First-principles data

[rev-vdW-DF2//r²SCAN+rVV10] AlMe2Cl adsorbed on GaN(0001), with NH2 on three in four of the top Ga atoms and NH3 on the rest, 0.95 intact molecules per nm² (remark: not checked against measurements; the slab has an unscreened polarization field): ΔE_ads relative to ½ [Al(CH3)2Cl]2(g) = -0.51 eV
[r²SCAN+rVV10 on rescaled rev-vdW-DF2 geometries] atomic O on the stepped Ru(10-15) surface, oxygen in the energetically favored site, area density 1.0 nm⁻² (remark: the same calculation in rev-vdW-DF2 missed its lab check on pure metals): formation energy of adsorbed O from H₂O(g) with H₂(g) as by-product (negative means exothermic) = -0.90 eV
[rev-vdW-DF2 on r²SCAN+rVV10 geometries] one CH4 molecule on free-standing monolayer h-BN with a triangular nine-atom hole (six B and three N) whose 9 rim atoms each carry one H (remark: r2SCAN+rVV10 missed its lab check on the few such cases measured): adsorption energy at the physisorption minimum (negative for binding) = -0.168 eV
[ωB97M-V//r²SCAN+rVV10] AlCl₃/β-Si₃N₄(0001) with 6.0 F nm⁻² and 6.0 NH nm⁻², 0.67 intact molecules per nm² (remark: not checked against measurements): adsorption energy relative to ½ Al₂Cl₆ = -0.40 eV
[HSE06-D3//r²SCAN+rVV10] AlCl₃ on the hydroxylated (0001) face of alpha-phase Al₂O₃ bearing 15.3 bridging OH nm⁻², 0.73 intact molecules per nm² (remark: not checked against measurements): adsorption energy relative to ½ Al₂Cl₆ = -2.01 eV
[HSE06-D3//r²SCAN+rVV10] AlMe2Cl adsorbed on bare amorphous HfO2, 0.84 intact molecules per nm² (remark: not checked against measurements; one small patch, and a learned potential made the glass): ΔE_ads relative to ½ [Al(CH3)2Cl]2(g) = -2.71 eV
[vdW-DF2] AlCl₃(ads) on clean W(110), 0.88 intact molecules per nm² (remark: the same calculation in r2SCAN+rVV10 missed its lab check; at best metastable, as a reacted form is lower in r2SCAN+rVV10): adsorption energy relative to ½ Al₂Cl₆ = -1.17 eV
[RPBE-D3//r²SCAN+rVV10] AlMe3 adsorbed on Ge(110), with one H on each top Ge atom, coverage 0.74 per nm², intact (remark: not checked against measurements): energy of adsorption from one-half of an isolated hexamethyldialuminum molecule = -0.05 eV
[RPBE on rescaled rev-vdW-DF2 geometries] F_ad on NiSi(111) (mixed Ni/Si termination), axes b < a < c, 1.3 F atoms/nm², most stable site (remark: the same calculation in rev-vdW-DF2 missed its lab check on pure metals): adsorption energy (F taken from gaseous HF minus ½ H2, negative if exothermic) = -1.60 eV
[RPBE-D3//r²SCAN+rVV10] AlMe3 adsorbed on bare zinc-blende ZnS(110), 0.82 intact molecules per nm² (remark: the same calculation in r2SCAN+rVV10 missed its lab check): energy of adsorption from one-half of an isolated hexamethyldialuminum molecule = -0.50 eV
[rev-vdW-DF2 on r²SCAN+rVV10 geometries] one Ar atom on free-standing pristine monolayer InSe (remark: r2SCAN+rVV10 missed its lab check on the few such cases measured): adsorption energy at the physisorption minimum (negative for binding) = -0.077 eV, energy at the in-pore minimum relative to the free gas = 2.23 eV
[rev-vdW-DF2] atomic Cl on the Cu(111) surface, 2.0 Cl atoms/nm², most stable site (remark: this method missed its lab check on pure metals): adsorption energy (Cl taken from gaseous HCl minus ½ H2, negative if exothermic) = -1.15 eV